KNdS2(10-14) [R-3m]/InP(110) [F-43m]
functional: r2SCAN+rVV10
work of separation: 0.606 J/m²
shortest distance across: 2.65 Å
interface dipole: -1.34 eV

I4/mmm TiAl3(112) on P3121 GaPO4(10-10)
functional: r2SCAN+rVV10
remark: this method failed a lab check: work of separation
work of separation: 1.16 J/m²

Sm2O2S(0001) [P-3m1]/RbLaO2(0001) [R-3m], coincidence cell 3
functional: r2SCAN+rVV10
work of separation: 0.200 J/m²
shortest distance across: 3.29 Å
interface dipole: 0.503 eV

film of Mo(110) on Ta2O5(111)
functional: r2SCAN+rVV10
remark: this method failed a lab check: a work of adhesion's change between two substrates
work of separation: 1.88 J/m²
work of adhesion (at most twice the metal's surface energy): 1.88 J/m²
contact angle: 116 degrees

MgB2(10-11) [P6/mmm]/NiO(100) [Fm-3m], coincidence cell 2
functional: r2SCAN+rVV10
remark: this method failed a lab check: work of separation
work of separation: 2.18 J/m²

Re(10-10) [P63/mmc]/CuGaTe2(110) [I-42d]
functional: r2SCAN+rVV10
remark: this method failed a lab check: work of separation
work of separation: 2.24 J/m²

P42/mnm IrO2(100) on Cc Ga2Se3(010)
functional: r2SCAN+rVV10
remark: this method failed a lab check: work of separation
work of separation: 1.24 J/m²

Imm2 Cu2SnTe3(010) on Fm-3m HfO2(110), fit 2
functional: r2SCAN+rVV10
remark: this method failed a lab check: work of separation
work of separation: 0.438 J/m²

Nb3B4(001) [Immm]/YSe(100) [Fm-3m]
functional: r2SCAN+rVV10
work of separation: 1.97 J/m²
shortest distance across: 2.65 Å
contact potential: 1.40 eV

LaSe(100) [Fm-3m]/InGaAs2(100) [P-4m2] [zincblende (110)]
functional: r2SCAN+rVV10
remark: this method failed a lab check: work of separation
work of separation: 1.11 J/m²

Bi2Se3(0001) [R-3m]/V2O5(001) [P21/m]
functional: r2SCAN+rVV10
work of separation: 0.226 J/m²
shortest distance across: 2.97 Å
interface dipole: -1.52 eV

Zr2Ni(101) [I4/mcm]/Zr(0001) [P63/mmc]
functional: r2SCAN+rVV10
work of separation: 3.30 J/m²
shortest distance across: 2.55 Å
contact potential: -0.794 eV

Li3TaO4(001) [C2/c]/FeSi(100) [P213]
functional: r2SCAN+rVV10
work of separation: 1.91 J/m²
shortest distance across: 1.78 Å
interface dipole: -1.16 eV

P-4m2 AlInP2(100) [zincblende (110)] on C2/m MgMoO4(110)
functional: r2SCAN+rVV10
work of separation: 0.718 J/m²
shortest distance across: 1.79 Å
interface dipole: 1.72 eV

MgAu(100) [Pm-3m]/RuTe2(100) [Pa-3]
functional: r2SCAN+rVV10
remark: this method failed a lab check: work of separation
work of separation: 1.36 J/m²

RbH(110) [Fm-3m]/Si2CN4(100) [Aea2]
functional: r2SCAN+rVV10
work of separation: 1.23 J/m²
shortest distance across: 1.49 Å
interface dipole: -1.48 eV

R-3m RbDyS2(10-14) on I-42d ZnSnSb2(110)
functional: r2SCAN+rVV10
work of separation: 0.402 J/m²
shortest distance across: 2.46 Å
interface dipole: -1.25 eV

I4/mmm TiH2(101) on Pmc21 ScAlN2(010) [wurtzite (10-10)]
functional: r2SCAN+rVV10
remark: this method failed a lab check: work of separation
work of separation: 1.53 J/m²

TiCoSb(110) [F-43m]/ScTaO4(110) [P2/c]
functional: r2SCAN+rVV10
work of separation: 1.23 J/m²
shortest distance across: 1.91 Å
interface dipole: 0.294 eV

Fm-3m Al(111) on P21/m Ir4Si5(10-1)
functional: r2SCAN+rVV10
work of separation: 2.63 J/m²
shortest distance across: 2.38 Å
contact potential: -0.661 eV

Au(111) [Fm-3m]/Ca2Ge(011) [Pnma], coincidence cell 2
functional: r2SCAN+rVV10
remark: this method failed a lab check: work of separation
work of separation: 1.96 J/m²

BL Bi2Te2S
functional: r2SCAN+rVV10
remark: this method failed a lab check: work of separation
work of separation: 0.289 J/m²

Fm-3m HfC(100) on R3m CsGeI3(11-20)
functional: r2SCAN+rVV10
remark: this method failed a lab check: work of separation
work of separation: 0.289 J/m²

AlInN2(100) [Pmc21] [wurtzite (11-20)]/ZnSe(110) [F-43m]
functional: r2SCAN+rVV10
work of separation: 0.941 J/m²
shortest distance across: 1.98 Å
interface dipole: 0.195 eV

Zr5Si3(10-10) [P63/mcm]/CoGe2(201) [Cmce]
functional: r2SCAN+rVV10
work of separation: 3.52 J/m²
shortest distance across: 2.44 Å
contact potential: -1.18 eV

Im-3m Na(110) on P-3m1 PdTe2(0001)
functional: r2SCAN+rVV10
work of separation: 1.22 J/m²
shortest distance across: 2.91 Å
contact potential: -1.94 eV

Hf(0001) [P63/mmc]/SrN6(001) [Fddd]
functional: r2SCAN+rVV10
remark: this method failed a lab check: work of separation
work of separation: 3.93 J/m²

NbSe2(0001) [P63/mmc]/Ge2Sb2Te5(0001) [P-3m1]
functional: r2SCAN+rVV10
remark: this method failed a lab check: work of separation
work of separation: 0.327 J/m²

MgPSe3(0001) [R-3]/V2O5(001) [P21/m]
functional: r2SCAN+rVV10
work of separation: 0.212 J/m²
shortest distance across: 3.15 Å
interface dipole: -1.17 eV

Fm-3m Ag(111) on Cmc21 BaZnF4(110), fit 3
functional: r2SCAN+rVV10
remark: this method failed a lab check: work of separation
work of separation: 0.462 J/m²

ZrO2(100) [P42/nmc]/GaSb(110) [F-43m]
functional: r2SCAN+rVV10
work of separation: 0.897 J/m²
shortest distance across: 1.83 Å
interface dipole: -1.61 eV

Pt(111) [Fm-3m]/FePt(101) [P4/mmm]
functional: r2SCAN+rVV10
work of separation: 4.25 J/m²
shortest distance across: 2.68 Å
contact potential: 0.944 eV